Simulation summary

Compound; Symmetry; System; Theory; Remark; Result
Zn + Au system (two neutral atoms in free space); -; lowest-energy state found, zero impact parameter, as a function of c.m. collision energy; scalar-relativistic LDA; not checked against measurements; "distance of closest approach (at 1 eV) 1.865 Å; distance of closest approach (at 3 eV) 1.770 Å; distance of closest approach (at 10 eV) 1.597 Å; distance of closest approach (at 30 eV) 1.388 Å; distance of closest approach (at 100 eV) 1.133 Å; distance of closest approach (at 300 eV) 0.896 Å"
monoclinic ZrO2; P21/c; F on O's site next to interstitial H, charge 0, at a 3-fold site of O, C1 symmetry, atom: the defect's H, with 3 Zr, 1 F and 3 O as neighbours; r²SCAN; -; "on-site force constant (stiffest axis, with all other atoms held) 6.86 eV/Å²; on-site force constant (middle axis, with all other atoms held) 6.40 eV/Å²; on-site force constant (softest axis, with all other atoms held) 2.97 eV/Å²; harmonic zero-point energy with H less that with D 64 meV"
Si2N2O; Cmc21; Al on Si's site next to a vacancy of N, charge 0; r²SCAN; -; "Bader charge of O (one atom 3.0 Å from the defect's centre) -1.63 e; Bader charge of N (one atom 3.0 Å from the defect's centre) -2.29 e; Bader charge of O (one atom 3.2 Å from the defect's centre) -1.64 e; Bader charge of Si (one atom 3.4 Å from the defect's centre) 3.13 e; Bader charge of Si (one atom 3.5 Å from the defect's centre) 3.13 e; Bader charge of Si (one atom 3.7 Å from the defect's centre) 3.13 e"
interstitial N at the coincidence interface of Si-terminated CoSi2(111) with N-terminated wurtzite AlN(000-1); -; 1 solute per 1.10 nm², 9:13 surface unit cell match, twist angle 13.9°, AlN strain 0.7% and 0.7%; r²SCAN; "not checked against measurements; an idealized interface, with no sites tried inside the AlN"; segregation energy from an interstitial site in bulk CoSi2 (negative if bound) (most stable site) -2.32 eV
the first transition state in the aqueous cleavage of the Ge-Ge bond of Ge(OH)3-GeH3 (a cluster model of germanium) by F⁻; -; "3 further explicit waters, etchant at 1 mol/L, associative path; at this point: Ge-F forms"; B3LYP-D4/C-PCM; -; "Ge-Ge distance (bond to the leaving group) 2.427 Å; magnitude of the imaginary frequency 58 cm-1; Ge-F distance (forming bond) 2.451 Å; angle between the forming bond and the bond to the leaving group 78 degrees"
amorphous oxide with a metal composition of In:Ga:Zn = 1:3:2; -; "O atom (bonded to 1 In, 1 Ga and 1 Zn; 2.62 Å from the defect) at an O vacancy holding two H (charge 0; as two H on metals; the missing O was bonded to 2 Ga and 1 Zn; nearest metals Ga at 1.9 Å, Ga at 2.0 Å, Zn at 2.2 Å, Ga at 3.1 Å and Ga at 3.2 Å)"; LAK on r²SCAN geometries; "such values missed their lab check; a learned potential made the glass"; quadrupole coupling C_Q of ¹⁷O 4.39 MHz
the gas-phase dissociative electron attachment e⁻ + ZrCl3(OSiMe3) → ZrCl2(OSiMe3)⁻ + Cl; -; -; PBE0-D3(BJ)//ωB97X-D3(BJ); not checked against measurements; thermochemical threshold energy at 0 K 4.12 eV
wurtzite ZnO with Mg on 50% of the cation sites; -; (0001) film at +1% biaxial strain, one quasi-random Zn24Mg24O48 cell, single domain; r²SCAN+rVV10; -; "clamped-ion piezoelectric constant e33 -0.35 C/m²; internal-strain part of the piezoelectric constant e33 2.12 C/m²; clamped-ion elastic constant C33 268 GPa"
the reaction H2* + Cl* → HCl* + H* on Al/Sc-terminated Al3Sc(111); -; -; r²SCAN+rVV10//rev-vdW-DF2; the same calculation in rev-vdW-DF2 missed its lab check; activation barrier from the separately adsorbed reactants 1.35 eV
Co + Mo system (two neutral atoms in free space); -; lowest-lying state found, measured from the free-atom dissociation limit; scalar-relativistic r²SCAN; not checked against measurements; "interaction energy (0.6 Å apart) 995.3 eV; interaction energy (0.7 Å apart) 533.7 eV; interaction energy (0.8 Å apart) 296.4 eV"
Mo(110) surface with a 1/2 ML (2×1) oxygen overlayer in threefold sites; -; "surface Mo atom (bonded to 2 O and 10 Mo, and to O of the adsorbate; 1.1 Å below the adsorbate-free surface's top heavy atom) beside intact adsorbed CoCp(CO)2, at a coverage of 0.89/nm²"; PBEsol ΔSCF on r²SCAN+rVV10 geometries; its lab check passed, but had no case like this; "core-level Mo 3d5/2 binding energy (from the Fermi level, calibrated to one measured line) 228.31 eV; core-level Mo 3d5/2 binding-energy shift (relative to the substrate's own line) 0.41 eV"
clean W(110); -; "reaction Mo(CO)6 → Mo(CO)5* + CO* at a full inhibitor layer of benzenethiol (bound by PhSH → C6H5* + S* + ½ H2; 2.0 per nm²), less one molecule per cell,, simulation cell cross-section 1.48 nm²"; rev-vdW-DF2//r²SCAN+rVV10; "not checked against measurements; other bonds change too"; reaction energy (from the separated reactants to the adsorbed products) -4.24 eV
gas-phase reaction InH2(OiPr) → InH(OiPr) + H; -; -; a collision-limit estimate on r²SCAN-D4//PBE0-D3(BJ); not checked against measurements; "log10 of an upper bound on the high-pressure rate constant in s⁻¹ (200 °C) -14.0; log10 of an upper bound on the high-pressure rate constant in s⁻¹ (300 °C) -8.7; log10 of an upper bound on the high-pressure rate constant in s⁻¹ (400 °C) -5.0"
Pca2₁ Hf₀.₅Zr₀.₅O₂ with 18.8% Ti on the cation sites; -; 0 GPa, Hf₁₃Zr₁₃Ti₆O₆₄ quasirandom supercell, single configuration; DFT-LDA; not checked against measurements; mean optical permittivity 5.78
interstitial O at an asymmetric Σ75 (3 -4 0)/(2 -11 10) GB in fcc Rh, 52.2°; -; stability rank 52 (of 164 sites, from the most stable down) by ML interatomic potential, 0.92 solute atoms per nm² of area; GGA-PBEsol; "not checked against measurements; the solute changed the boundary's structure"; segregation energy from its most stable site in bulk Rh (negative if bound) -1.06 eV
amorphous InGaZnO4 of low density (5.24 g/cm³); -; "Ga atom (with a share of the trapped electrons; neighbours O at 1.86, 1.89 and 1.91 Å; nearest metal Ga at 2.57 Å; 1.57 Å from the defect) at an O vacancy (charge 0; the missing O was bonded to 2 Ga and 1 Zn; nearest metals Ga at 1.4 Å, Ga at 1.6 Å, Zn at 2.2 Å, Ga at 3.3 Å and In at 3.3 Å)"; r²SCAN; "such values missed their lab check; a learned potential made the glass; the sign means little, as η is near 1"; "quadrupole coupling C_Q of ⁷¹Ga -17.8 MHz; field-gradient asymmetry η 0.94"
beta-N₄Si₃; #176; Ge–vacancy complex (Ge_{Si}–Vac_{Si}), charge -1, spin 1/2, about C1 symmetry, nucleus: N with 3 Si at 1.74 to 1.75 Å, 2.6 Å from the atom with the most spin; r²SCAN on HSE06 geometries; -; "quadrupole coupling eQVzz/h of ¹⁴N -1.77 MHz; net spin on the atom (in its Voronoi cell) 0.102 electrons"
solid Zr(C8H14NO2)2(OtBu)2 (C8H14NO2 has SMILES CC1(C)COC(C(C)(C)[O-])=N1); -; molecular crystal, space group P21/c, 4 formula units per primitive cell, an ordered model of a disordered crystal; PBE0-D4//rev-vdW-DF2; the same calculation in rev-vdW-DF2 missed its lab check on differences between like compounds; "static sublimation energy (no vibrations) 111.7 kJ/mol; sublimation enthalpy at 298 K (estimated as the static energy minus 2RT) 106.7 kJ/mol; D4 dispersion part of the static sublimation energy 128.1 kJ/mol"
CuAu-I ordered InGaAs2; P-4m2; W on Ga's site, an ordered alloy, in its lowest form at each charge; r²SCAN; not checked against measurements; "relaxation volume (charge +1, Fermi level at the valence band top) 4.9 Å³; relaxation volume (charge +1, Fermi level at the conduction band bottom) 20.3 Å³; slope of the formation energy with tensile biaxial strain in the (001) plane (charge +1, Fermi level at the valence band top) -59 meV/%; slope of the formation energy with tensile strain under uniaxial stress along [100] of the tetragonal cell (charge +1, Fermi level at the valence band top) -29 meV/%"
the reaction Ta(NH2)(HI)* → Ta(NH2)* + HI* on N-terminated ε-TaN(10-11); -; -; harmonic transition-state theory on rev-vdW-DF2; this method missed its lab check on barriers; "log10 of the forward rate constant in s⁻¹ (200 °C) 10.0; log10 of the forward rate constant in s⁻¹ (300 °C) 10.6; log10 of the forward rate constant in s⁻¹ (400 °C) 11.1; log10 of the backward rate constant in s⁻¹ (300 °C, per site at unit coverages) 9.4"
bare anatase TiO₂(101); -; reaction Ti(HCOO)* + HCOOH(g) → Ti(HCOO)2* + H* (on O) at a top Ti atom (originally bonded to 5 O), 1.55 nm^2 surface supercell; ωB97M-V//r²SCAN+rVV10; "not checked against measurements; a state may be metastable"; reaction energy of the ligand's uptake -1.01 eV
ZnEt2 adsorbed on Si0.5Ge0.5(100)-(2×1), with one H on each dimer atom; -; molecular adsorbate, areal density 0.82 nm⁻²; r²SCAN+rVV10; "one random arrangement of the alloy; at best metastable, as a reacted form is lower in r2SCAN+rVV10"; "net Bader charge on the adsorbate -0.03 e; vacuum level shift on adsorption 0.04 eV"
clean GaN(10-10) surface with one substitutional indium atom at the nearest like top-layer site not directly bonded to the reacting site; -; "reaction NH3(g) → NH2* + H* (dissociative adsorption; NH2 goes to the Ga atom and H to the N atom) at two bonded surface atoms (bare Ga and bare N), periodic surface cell, 1.32 nm²"; ωB97M-V//r²SCAN+rVV10; r2SCAN+rVV10 missed its lab check on barriers; "transition-state energy (relative to the separated reactants) -0.64 eV; reverse barrier 2.04 eV"
water-induced Ge–Si bond scission in aqueous Ge(SiH₃)F₂-SiH₃ (a molecular model of SiGe); -; model with 3 extra explicit waters, reacting directly in pure water without forming an adduct; PBE0-D3(BJ)/SMD//B3LYP-D4; "this method missed its lab check; the change with temperature is unreliable; ωB97M-V's barriers for Ge and SiGe are far above those from measured etch rates"; "log10 of the Eyring rate per bond in s⁻¹ (80 °C, in pure water) -11.1; log10 of the Eyring rate per bond in s⁻¹ (160 °C, in pure water) -8.1"